DFT results

Within MACE-MPA-0 (machine-learned potential), a neutral Pb vacancy in PbTi2O5 in Pmmn (32-atom cell, from the pure elements) is found to have a formation energy E_f of 3.42 eV.

Within DFT-LDA, neutral V(La) (next to 2 As and 4 Se) in La₂AsSe in Pmmn, #59 (supercell size: 32 atoms, reference: pure elements) (remark: doubtful: it includes the strain energy of another functional's geometry) is found to have a formation energy E_f of 3.55 eV.

Neutral V(Bi) in BiCu₃O₄ in Pm-3n, #223 (supercell size: 32 atoms, reference: pure elements) was studied in HSE06 hybrid DFT (remark: doubtful: it includes the strain energy of another functional's geometry), where its formation energy E_f equals 2.89 eV.

Within r2SCAN meta-GGA, neutral Y(Ag) in AgPd₅Y₂ in I4/mmm, #139 (supercell size: 32 atoms, reference: pure elements) is found to have a formation energy E_f of 1.22 eV.

Neutral V(Se) in TaBa₂S₂Se₂ in I4/mmm, #139 (supercell size: 35 atoms, reference: pure elements) was studied in GGA-PBEsol, where its formation energy E_f equals 2.93 eV.

Within PET-OMat-S (machine-learned potential), a neutral N interstitial in Fe7Pt in Im-3m (32-atom cell, Pt-rich) is found to have a formation energy E_f of 0.07 eV.

Within r²SCAN+SOC, a neutral La vacancy in La3AlO in Pm-3m (40-atom cell, from the pure elements) (remark: doubtful) is found to have a formation energy E_f of 1.68 eV.

Within GGA-PBEsol, neutral V(Bi) (next to 3 Ca and 4 Zn) in Bi₃Zn₂Ca₂ in P-1, #2 (supercell size: 28 atoms, reference: pure elements) is found to have a formation energy E_f of 1.31 eV.

Neutral Al(Ag) (next to 6 Ag, 1 Al and 7 Mg) in AlAg₆Mg₅ in C2/m, #12 (supercell size: 24 atoms, reference: pure elements) was studied in HSE06 hybrid DFT (remark: doubtful: it includes the strain energy of another functional's geometry), where its formation energy E_f equals 0.72 eV.

Within HSE06 hybrid DFT, a neutral Pt interstitial in SrPt3P in C2/m (30-atom cell, from the pure elements) (remark: doubtful: it includes the strain energy of another functional's geometry) is found to have a formation energy E_f of 0.79 eV.

Within GGA-PBEsol, neutral V(Cd) in Sn₂CdTe₃ in I4/mmm, #139 (supercell size: 30 atoms, reference: pure elements) is found to have a formation energy E_f of 0.56 eV.

Within rMS-RPBEl, neutral V(As) in ordered AlP₀.₅As₀.₅ in R-3m, #166 (supercell size: 32 atoms, reference: pure elements) (remark: doubtful: it includes the strain energy of another functional's geometry) is found to have a formation energy E_f of 1.12 eV.

A neutral C vacancy in Hf4GeC2Bi in P-6m2 (32-atom cell, from the pure elements) was studied in PET-OMat-S (machine-learned potential), where its formation energy E_f equals 3.17 eV.

Within r2SCAN meta-GGA, neutral Ru(Ga) in Ga₄PtRu₂ in I4/mmm, #139 (supercell size: 28 atoms, reference: pure elements) is found to have a formation energy E_f of 1.98 eV.

Neutral V(Ni) (site 1 of 4) in Ni₇Ge₄ in P-6m2, #187 (Ni-rich case, periodic cell with 33 atoms) was studied in HSE06 hybrid DFT (remark: doubtful: it includes the strain energy of another functional's geometry), where its formation energy E_f equals 0.17 eV.

Neutral V(N) (site 2 of 2) in In₆N₂P₃Sb in Pm, #6 (supercell size: 24 atoms, reference: pure elements) was studied in GGA-PBEsol, where its formation energy E_f equals 0.65 eV.

Neutral V(Al) (8-fold site) in Al₄CoRu₃ in P4/mmm, #123 (supercell size: 32 atoms, reference: pure elements) was studied in HSE06 hybrid DFT (remark: doubtful: it includes the strain energy of another functional's geometry), where its formation energy E_f equals 5.44 eV.

Within GGA-PBEsol, a neutral F vacancy in KBrF4 in I4/mcm (24-atom cell, from the pure elements) is found to have a formation energy E_f of 2.64 eV.

Within r2SCAN meta-GGA, neutral Se(S) in ordered ZnS₀.₅Se₀.₂₅Te₀.₂₅ in Pmm2, #25 (supercell size: 32 atoms, reference: pure elements) is found to have a formation energy E_f of 0.19 eV.

Within SOGGA, a neutral Au vacancy in Cs4AuBr3 in Cmmm (32-atom cell, from the pure elements) (remark: doubtful: it includes the strain energy of another functional's geometry) is found to have a formation energy E_f of 0.18 eV.

Neutral V(Tl) in TlRb₄F₅ in I4, #79 (supercell size: 40 atoms, reference: pure elements) was studied in SevenNet-0+D3(BJ) (machine-learned potential), where its formation energy E_f equals 1.54 eV.

A neutral Au vacancy in ScNi4Au in F-43m (24-atom cell, from the pure elements) was studied in GGA-PBEsol, where its formation energy E_f equals 2.43 eV.

Neutral V(Mg) in Ga₂Ir₄ScMg in P4/mmm, #123 (supercell size: 32 atoms, reference: pure elements) was studied in GGA-PBEsol, where its formation energy E_f equals 2.83 eV.

Within vdW-DF3-opt1, neutral Heᵢ in GaPt₆Ti in P4/mmm, #123 (supercell size: 32 atoms, reference: pure elements) (remark: doubtful: it includes the strain energy of another functional's geometry) is found to have a formation energy E_f of 3.91 eV.